DFT results

bare Pd(111), surface Pd atom (bonded to 9 Pd, and to Si of the adsorbate; level with the adsorbate-free surface's top heavy atom; one of 2 alike) beside reacted SiHCl3 (split into Cl3Si (on Pd) and H (on Pd)), coverage 0.95 per nm² by r2SCAN+rVV10 (remark: other products may be lower) => Pd-Pd bond length (min) 2.73 Å, longest Pd–Pd bond 2.81 Å, palladium–silicon bond distance to the adsorbate 2.39 Å